DFT results

Crystal; Symmetry; Method; Calculated bandgap energy [eV]
AlGaAu2O4; Pmma; BLYP+D3; 0.2